First-principles data

compound; system; method; result
transition state of nitrogen in-diffusion at the (111) surface of rhodium; N areal density 1.8 nm⁻², path endpoints: lowest-energy subsurface sites ≤ 2.15 Å and 2.15–4.3 Å deep; rev-vdW-DF2; "frequency ν of the softer of the two N vibrations perpendicular to the diffusion path, host held fixed 758 cm^-1; wavenumber ν̃ of the higher of two localised N modes across the path in a static lattice 764 cm^-1"
subsurface interstitial N under the Mo(111) surface; 1.9 N atoms/nm², most stable site up to 2.15 Å deep; rev-vdW-DF2; "lowest of the three N normal-mode frequencies in a rigid host 395 cm^-1; second lowest of the three N normal-mode frequencies in a rigid host 483 cm^-1; highest of the three N normal-mode frequencies in a rigid host 634 cm^-1"
subsurface interstitial N under the stepped Ir(211) surface; 1.4 N atoms/nm², most stable site 2.15 to 4.3 Å deep; rev-vdW-DF2; "lowest of the three N normal-mode frequencies in a rigid host 685 cm^-1; second lowest of the three N normal-mode frequencies in a rigid host 705 cm^-1; highest of the three N normal-mode frequencies in a rigid host 750 cm^-1"
interstitial nitrogen just below the tungsten (110) surface; 1.8 nitrogen atoms per nm², in the most stable of the sites lying up to 2.15 Å under the surface; rev-vdW-DF2; "lowest of the three N normal-mode frequencies in a rigid host 355 cm^-1; second lowest of the three N normal-mode frequencies in a rigid host 402 cm^-1; highest of the three N normal-mode frequencies in a rigid host 781 cm^-1"
subsurface interstitial N under the Si-terminated hexagonal MoSi2(10-11) surface; 1.4 nitrogen atoms per nm², in the most stable of the sites lying up to 2.15 Å under the surface; rev-vdW-DF2; "lowest of the three N normal-mode frequencies in a rigid host 379 cm^-1; second lowest of the three N normal-mode frequencies in a rigid host 449 cm^-1; highest of the three N normal-mode frequencies in a rigid host 608 cm^-1"